According to DFT-r2SCAN, Fe6Co3Ni intermetallic (Amm2, #38) (remark: doubtful: the cell and its end members may not have kept one structure) has a ΔE_mix vs. Fmmm Fe3Co2 and Fmmm Fe3Ni2 of 30.09 meV atom⁻¹.